Simulation summary

r2SCAN predicts that Sc2InAlN4 (space group #160) has an orientationally averaged effective hole mass (harmonic average) of 0.627 m_e. r2SCAN gives Ag2GaBSe4 (space group #82) (remark: doubtful) an orientationally averaged effective hole mass (harmonic average) of 0.714 m_e. AM05 gives B2PN (space group #115) an orientationally averaged effective hole mass (harmonic average) of 0.265 m_e. MGGAC predicts that Ag3NbSe3Te (space group #160) has an orientationally averaged effective hole mass (harmonic average) of 0.651 m_e. r2SCAN+rVV10 gives TlBr2I (space group C2/m) an orientationally averaged effective hole mass (harmonic average) of 1.156 m_e. PBEsol gives Cs2SrCaI6 (space group #225) (remark: doubtful) an orientationally averaged effective hole mass (harmonic average) of 1.056 m_e. WC gives Lu2TiO5 (space group #15) (remark: doubtful) an orientationally averaged effective hole mass (harmonic average) of 3.082 m_e. r2SCAN+D4 gives MgHgZn2Se4 (space group #121) an orientationally averaged effective hole mass (harmonic average) of 0.312 m_e. mTASK predicts that PbCd2Te3 (space group #9) has an orientationally averaged effective hole mass (harmonic average) of 0.785 m_e. rVV10 predicts that InSbSTe2 (space group #12) (remark: doubtful: the gap is so narrow that the bands may be inverted) has an orientationally averaged effective hole mass (harmonic average) of 0.645 m_e. OFR2 predicts that Ga3BN2P2 (space group #115) has an orientationally averaged effective hole mass (harmonic average) of 0.242 m_e. PBEsol gives In2AlP2Sb (space group Cm) (remark: doubtful) an orientationally averaged effective hole mass (harmonic average) of 0.403 m_e.